Simulation summary

C2Hf3N2Zr (space group R3m), neutral point defect Va(Hf) (site 3 of 3), 32-atom cell, from the pure elements | BLYP (remark: doubtful: it includes the strain energy of another functional's geometry) | formation energy: 4.44 eV
La2Pt5Zn5 (space group Pmmm), neutral point defect Va(Zn) (next to 4 Pt and 4 Zn), 24-atom cell, from the pure elements | r2SCAN+SOC | formation energy: 1.39 eV